Computed values

PBE+D3(BJ) predicts that monoclinic PtS4Sn (P2/m) has a unit cell dimension a of 5.283 Å, a b of 3.630 Å, a lattice parameter c of 6.252 Å, a D_calc of 6.122 g/cm3, a mean nearest-neighbor separation of 2.430 Å and a ∠(a, c) of the conventional cell of 90.76 °.